Computed values

compound, symmetry, system, method, remark, enthalpy of formation [eV/atom], experimental value
Au₃Ga₃Sb₂, "Pmm2, No. 25", -, PBE, -, -0.1, -
L10 NiFe, "P4/mmm, No. 123", -, RPBE, doubtful: it includes the strain energy of another functional's geometry, 0.0, -
Na2ThF6, P-62m, -, PET-MAD-S 1.6 (machine-learned potential), -, -3.9, -
InGaAl₂O₆, "R3, No. 146", -, r²SCAN, -, -2.6, -
HfZr₂N₃, "Pmmn, No. 59", -, PBE, -, -1.8, -
AuTlGa, Imma, -, PBE, -, -0.1, -
MgHg₃S₂O₂, "P3m1, No. 156", -, MACE-MPA-0 (machine-learned potential), -, -0.6, -
W₆C₅, "C2/m, No. 12", -, PET-MAD-S 1.6 (machine-learned potential), -, 0.1, -
In5GaAs6, Cm, -, LDA, doubtful: it includes the strain energy of another functional's geometry, -0.2, -
ZrTiGe₂, "Amm2, No. 38", -, PBE, -, -0.5, -
2H-WTe₂, -, "nanosheet, 1 ML", rev-vdW-DF2, -, 0.1, -
Al₂TaNbO₈, "Cm, No. 8", -, r2SCAN+rVV10, -, -2.9, -
Hf₃SiO₈, "Immm, No. 71", -, PBEsol, -, -3.3, -
SnSi₃C₄, "R3m, No. 160", -, PET-OMAD-S (machine-learned potential), -, 0.1, -
4H-GaSe, -, -, r2SCAN+D3(BJ), doubtful: it includes the strain energy of another functional's geometry, -0.7, "GaSe (phase not stated): formation enthalpy -158.99 kJ/mol, or -0.82391 eV/atom (298 K)"
Ga₆Te₂SeS₃, -, nanosheet, LDA, doubtful: it includes the strain energy of another functional's geometry, -0.5, -